Computed values

r2SCAN+rVV10 predicts that the band of the umbrella of SnH3 bonded to Ge (one mode per cell) at the reacting site after the step SnH4(g) → SnH3* + H* (at the two atoms of one dimer (bare Ge and bare Ge)) on (001) face of silicon (2×1 structure, rest of the surface covered with H) (2.4 nm² per periodic cell) (remark: not checked against measurements; this method's intensities are noisy on Si and Ge, and weak ones by twofold or more; the product may have lower forms) has a surface-normal component of the infrared intensity per cell of 150 km/mol.